DFT results

## α-cristobalite SiO2 (101) slab, OCH3 coverage 4.9 nm⁻², etch step (*O)3Si(OCH3) + HF(g) + H2O(g) → (*O)2SiF(OCH3) + *OH + H2O(g) (HF breaking the Si-O back bond, with H2O as the proton's relay), 1.63 nm² cell
HSE06-D3(BJ)//r2SCAN+rVV10 results
remark: the product has a lower form
calculated E_g (thin slab with surface states, after the step, any gaseous product desorbed): 6.86 eV
highest occupied orbital energy ε_HOMO of the slab relative to E_vac (post-step, any volatile product removed): -7.50 eV
vacuum-aligned lowest unoccupied level of the product slab, free of gaseous products: -0.64 eV